Simulation summary

- Cs₂Cu(CO₃)₂ (Fdd2): DFT-r2SCAN energy above the hull (EAH) 0.0 meV/atom, cohesive energy per atom 5.01 eV atom⁻¹, crystallographic density Dx 3.89 g/cc